Calculated properties

Q: What does TM give for ScMnSi (P4/nmm)?
A: The magnetization M is 0.70 μB/atom.

Task: estimate the DFT (PBEsol) result for the PtNi6Zn2(100) surface (C2/m) (11.3 Å thick film).
Answer: magnetization M 0.28 μB/atom

Task: estimate the r²SCAN+rVV10 result for the CoCu2Al2(110) surface (I4mm) (8.4 Å thick film).
Answer: magnetization M 0.26 μB/atom

Task: estimate the r2SCAN meta-GGA result for the Co2Pt2Cu(110) surface (Imm2) (8.5 Å thick film).
Answer: magnetization M 0.93 μB/atom

Q: What does DFT (PBEsol) give for Cs2NiBr5 (I4mm)?
A: The magnetization M is 0.12 μB/atom.

Task: estimate the DFT (PBEsol) result for TiVRuSn (F-43m).
Answer: magnetization M 0.72 μB/atom

Q: What does HSE06 hybrid DFT give for the CoPtNi2(110) surface (P4mm) (7.4 Å thick film)?
A: The magnetization M is 1.06 μB/atom.

Task: estimate the HSE06 hybrid DFT result for Co12NiPd3 (P-6m2) (remark: doubtful: the cells may be in different spin or electronic states, so their differences needn't come from the stated change).
Answer: magnetization M 1.48 μB/atom

Task: estimate the DFT (PBEsol) result for MnPSe4 (C2/m).
Answer: magnetization M 0.37 μB/atom

Task: estimate the HSE06 hybrid DFT result for FePt2 (P6_3/mmc).
Answer: magnetization M 1.44 μB/atom

Task: estimate the r2SCAN meta-GGA result for Mn5Fe7Co2Ge2 (Pm).
Answer: magnetization M 2.20 μB/atom

Q: What does DFT (PBEsol) give for Zr4Ir4Fe3Co (P2/m)?
A: The magnetization M is 0.47 μB/atom.

Task: estimate the DFT (PBEsol) result for the (11-20) facet of chromium gallium carbide (Cr2GaC) (R3m) (5.6 Å thick film).
Answer: magnetization M 0.52 μB/atom

Q: What does r2SCAN meta-GGA give for the (110) surface of MgVO3 (Cmcm) (9.3 Å film)?
A: The magnetization M is 0.20 μB/atom.

Task: estimate the HSE06 hybrid DFT result for MnCoNi2 (I4/mmm).
Answer: magnetization M 1.68 μB/atom

Q: What does r2SCAN meta-GGA give for the O'3-sodium nickel oxide(100) surface (5.0 Å thick film)?
A: The magnetization M is 0.25 μB/atom.

Task: estimate the HSE06 hybrid DFT result for the Hf2CrRh(110) surface (P4/mmm) (4.5 Å thick film).
Answer: magnetization M 0.85 μB/atom

Task: estimate the DFT-LDA result for the Co3AgCu3(11-20) surface (R3m) (6.4 Å thick film).
Answer: magnetization M 0.72 μB/atom

Task: estimate the PBEsol+SOC result for a (110) slab of Co2Pt (approx. thickness: 7 Å, orientation: {100} (parent cubic basis)).
Answer: magnetization M 1.31 μB/atom

Q: What does DFT-LDA give for a (110) slab of IrCo2Al (approx. thickness 7 Å, Ag instead of the outermost Al)?
A: The magnetization M is 0.33 μB/atom.

Task: estimate the DFT (PBEsol) result for the (001) surface of UAsS (P4/nmm) (7.9 Å film).
Answer: magnetization M 0.79 μB/atom

Task: estimate the mBEEF result for Pt2Co3Cu3 (C222) (remark: doubtful: the cell isn't fully relaxed).
Answer: magnetization M 0.82 μB/atom

Task: estimate the DFT (PBEsol) result for the (100) surface of MnCo3 (I4/mmm) (5.2 Å film).
Answer: magnetization M 1.95 μB/atom

Q: What does r2SCAN meta-GGA give for Pt5PdNi6 (Immm)?
A: The magnetization M is 0.64 μB/atom.